Simulation summary

## C26H31NO3 (P1)
r2SCAN+rVV10 results
mean Bader atomic volume of carbon: 9.3 Å^3
mean Bader atomic volume of hydrogen: 6.6 Å^3
mean Bader atomic volume of oxygen: 17.0 Å^3
mean Bader atomic volume of nitrogen: 11.2 Å^3